Calculated properties

At the r2SCAN level, CoNiPr2O6 in R-3, No. 148 shows a ΔHf of -2.46 eV/atom.
According to PBE, Pt5TiSc2 in P4/mmm, No. 123 has a net spin moment of 0.00 μ_B/atom.